With PET-OMat-S (machine-learned potential), we obtain for the (010) face of AuCuIn$_{8}$ (C222) (17.9 Å slab) a specific surface energy of 0.31 J m⁻².
Calculations on the (110) face of CsCl-type AlIr (8.4 Å slab) with PBE (remark: doubtful: it includes the strain energy of another functional's geometry) yield a specific surface energy of 1.90 J m⁻².